Computed values

## KLaHf2O6 (potassium lanthanum hafnium oxide) in No. 121, (100) facet, 11.4 Å slab
HSE06@PBE results
calculated band gap: 5.54 eV

## D0a Ni3Ta
r²SCAN results
DOS within ~0.2 eV of EF: 0.595 states/eV per atom